crystal  symmetry  case  method  result
SrTiV2O8  C2/m  -  DFT-PBEsol  electron band mass 1.09 mₑ
HfAgF6  P4/mmm  P4/mmm order with 33% unlike pairs  DFT-r2SCAN  density of states N(E) averaged over approximately EF ± 0.4 eV 0.125 states/eV per atom